When a C atom (in C2H5Zn; bonded to 2 H, C and Zn) of the adsorbed product of the step ZnEt2 → ZnEt* + Et* on bare InP(110) (coverage 0.68 per nm²) is calculated with r²SCAN on r²SCAN+rVV10 geometries (remark: the product may have lower forms), the ground-state Bader charge of C is -0.24 e, the final-state partial charge on C from Bader analysis, including the charge of the core hole is -1.12 e and the ΔN_Bader of the adsorbate (core-hole state minus ground state, overestimates charge transfer) is 0.33.

When a C atom (bonded to 2 H, N and C; C-N 1.45 Å, C-C 1.53 Å; one of 3 alike) of intact adsorbed Hf(NEtMe)4 on bare (10-10) face of AlN (surface coverage 0.59 nm⁻²) is calculated with r²SCAN on r²SCAN+rVV10 geometries (remark: partly dissociated, with a bond stretched by over 18%; at best metastable, as a reacted form is lower), the ground-state Bader charge of C is 0.46 e, the final-state partial charge on C from Bader analysis, including the charge of the core hole is -0.71 e, the ΔN_Bader of the adsorbate (core-hole state minus ground state, overestimates charge transfer) is 0.20 and the range (max − min) of C 1s shifts over like atoms in the initial-state approximation is 0.18 eV.

When a C atom (bonded to 2 C and F; one of 2 alike) of intact adsorbed hexafluorobutadiene on bare Ge(100) p(2×2) surface with tilted dimers (surface coverage 0.78 nm⁻²) is calculated with r²SCAN on r²SCAN+rVV10 geometries, the ground-state Bader charge of C is 0.51 e.

When a C atom (bonded to 2 H, N and C; one of 4 alike) of intact adsorbed SiH2(NEt2)2 on bare Ir(111) (coverage 0.63 per nm²) is calculated with r²SCAN on r²SCAN+rVV10 geometries (remark: at best metastable, as a reacted form is lower), the ground-state Bader charge of C is 0.42 e, the final-state partial charge on C from Bader analysis, including the charge of the core hole is -0.74 e, the ΔN_Bader of the adsorbate (core-hole state minus ground state, overestimates charge transfer) is 0.46 and the range (max − min) of C 1s shifts over like atoms in the initial-state approximation is 0.59 eV.

We ran r²SCAN on r²SCAN+rVV10 geometries on a C atom (bonded to H and 2 C) of intact adsorbed hexafluoroacetylacetone (enol) on amorphous Si2N2O slab with 1.7 NH2/nm², 3.4 OH/nm² and 3.4 NH/nm² on its surface (surface coverage 0.85 nm⁻²) (remark: one small patch, and a learned potential made the glass; the surface is metastable, as it has a lower form; at best metastable, as a reacted form is lower) and found that its ground-state Bader charge of C is 0.12 e, its final-state partial charge on C from Bader analysis, including the charge of the core hole is -1.23 e and its ΔN_Bader of the adsorbate (core-hole state minus ground state, overestimates charge transfer) is 0.19.

When a C atom (in CH3Ga; bonded to 3 H and Ga) of the adsorbed product of the step O-H* + O-GaMe2* → (O)2GaMe* + CH4 (earlier: GaMe3 binds at O-H and loses Me as CH4) on hydroxylated α-Al2O3(0001), with 15.3 bridging OH per nm² (coverage 0.73 per nm²) is calculated with r²SCAN on r²SCAN+rVV10 geometries (remark: the product may have lower forms), the ground-state Bader charge of C is -0.39 e, the final-state partial charge on C from Bader analysis, including the charge of the core hole is -1.20 e and the ΔN_Bader of the adsorbate (core-hole state minus ground state, overestimates charge transfer) is 0.20.

When a C atom (in C8H17CoN2; bonded to 2 N and C) of the adsorbed product of the step O-H* + Co(iPr-amd)2 → O-Co(iPr-amd)* + HiPr-amd (iPr-amd = N,N'-diisopropylacetamidinato) on α-cristobalite SiO2(101) with 4.9 single silanols per nm² (coverage 0.61 per nm²) is calculated with r²SCAN on r²SCAN+rVV10 geometries (remark: the product may have lower forms; less sure, as electrons probably drifted into a level that the hole pulls down), the final-state partial charge on C from Bader analysis, including the charge of the core hole is -0.20 e and the ΔN_Bader of the adsorbate (core-hole state minus ground state, overestimates charge transfer) is 0.17.

We ran r2SCAN on a complex of a Mg-on-Si substitution and a native C interstitial (Mg_Si–C_i) in 4H-carborundum (4H, q = -2, Si site (4 × C at 1.88–1.89 Å) + C site (4 × Si at 1.88–1.90 Å)) and found that its Bader atomic charge at a single C site (distance to defect centre: 3.9 Å) is -2.73 e and its average partial charge from Bader analysis of 2 silicon atoms 3.9 Å away from the defect center is 2.74 e.

When a C atom (in C8H24N4Ta; bonded to 3 H and N; one of 8 alike) of the adsorbed product of the step O-H* + Ta(NMe2)5 → O-Ta(NMe2)4* + HNMe2 on (-111) face of monoclinic-phase HfO2 hydroxylated to 2.3 terminal and 2.3 bridging OH nm⁻² with 2.3 coadsorbed H2O nm⁻² (surface coverage 0.76 nm⁻²) is calculated with r²SCAN on r²SCAN+rVV10 geometries (remark: the product may have lower forms), the ground-state Bader charge of C is 0.30 e, the final-state partial charge on C from Bader analysis, including the charge of the core hole is -0.79 e, the ΔN_Bader of the adsorbate (core-hole state minus ground state, overestimates charge transfer) is 0.12 and the range (max − min) of C 1s shifts over like atoms in the initial-state approximation is 0.85 eV.

We ran r²SCAN on r²SCAN+rVV10 geometries on a C atom (in C12H30MoN4; bonded to 3 H and C; one of 6 alike) of reacted Mo(NtBu)2(NMe2)2 (split into C10H24MoN3 (on W) and C2H6N (on W)) on pristine W(110) (surface coverage 0.67 nm⁻²) (remark: other products may be lower) and found that its ground-state Bader charge of C is -0.04 e, its final-state partial charge on C from Bader analysis, including the charge of the core hole is -1.11 e, its ΔN_Bader of the adsorbate (core-hole state minus ground state, overestimates charge transfer) is 0.56 and its range (max − min) of C 1s shifts over like atoms in the initial-state approximation is 0.32 eV.

We ran r²SCAN on r²SCAN+rVV10 geometries on a C atom (bonded to H and 2 C, and to Si of the surface) of intact adsorbed hexafluoroacetylacetone (enol) on bare (0001) face of beta-Si3N4 (surface coverage 0.67 nm⁻²) (remark: the surface is metastable, as it has a lower form; at best metastable, as a reacted form is lower) and found that its ground-state Bader charge of C is -0.66 e, its final-state partial charge on C from Bader analysis, including the charge of the core hole is -1.25 e and its ΔN_Bader of the adsorbate (core-hole state minus ground state, overestimates charge transfer) is 0.45.

When a C atom (bonded to 3 H and N; C-N 1.45 Å; one of 3 alike) of intact adsorbed HfCp(NMe2)3 on Si(100)-(2×1), with one F on each dimer atom (coverage 0.85 per nm²) is calculated with r²SCAN on r²SCAN+rVV10 geometries (remark: partly dissociated, with a bond stretched by over 18%; at best metastable, as a reacted form is lower), the ground-state Bader charge of C is 0.46 e, the final-state partial charge on C from Bader analysis, including the charge of the core hole is -0.70 e, the ΔN_Bader of the adsorbate (core-hole state minus ground state, overestimates charge transfer) is 0.09 and the range (max − min) of C 1s shifts over like atoms in the initial-state approximation is 0.18 eV.